## 3C-SiC (F-43m), interstitial C, 3C polytype, charge +2, D2d symmetry
r²SCAN results
C–C bond length at the defect: 1.264 Å
total spin magnetic moment: 0 μB

## AlN(0001) slab with three F adatoms per four first-layer Al atoms, C atom (bonded to 2 C and N) of intact adsorbed aniline, coverage 1.00 per nm²
r2SCAN+rVV10 results
remark: the slab has an unscreened polarization field; a bond of the surface opens
carbon–carbon bond length: 1.41 Å
internuclear distance of the carbon-nitrogen bond: 1.43 Å
vertical position with respect to the top non-H surface atom prior to adsorption: 0.4 Å